Calculated properties

According to r2SCAN+D3(BJ), Th₄O₄SeS₃ (I4mm) (remark: doubtful: it includes the strain energy of another functional's geometry) has a formation energy referenced to the P4/nmm phases of ThOSe and ThOS of 8.014 meV/atom.